Computed values

At the DFT (PBE) level, the Mg₃NP (100) surface [Pnma] (slab thickness = 5.9 Å) shows a surface energy σ of 0.95 J m-2.

According to DFT (PBEsol), Sb replacing Se (Sb_Se) (next to 2 Mo and 1 W) in a sheet of MoWSe₄ (1 out of 24) has a cell length a of 3.270 angstrom, a b lattice parameter of 5.666 angstrom, a thickness excluding van der Waals radii of 3.693 angstrom, a mean dopant–neighbour distance over the 3 closest atoms of 2.759 angstrom and a per-atom area change ΔA/A0 of 0.028 %.

According to HSE06@PBE, the monoclinic gallia (100) surface (slab thickness = 6.0 Å) has a theoretical band gap Eg of 3.95 eV. In the lab, bulk Ga2O3 (β, C2/m) shows an optical gap of 4.7 eV (single crystal, (100) face, UV transmission).

According to vdW-DF, YScInAlN4 [Pm] has a CBM effective mass of 0.37 m_0.